compound, method, remark, r(Ru–Cl) within the adsorbate [angstrom], r(Ru–H) within the adsorbate [angstrom]
RuHCl(CO)3 adsorbed on Al-terminated RuAl(100), rev-vdW-DF2, "some starts fell apart, so it may be short-lived", 2.55, 1.66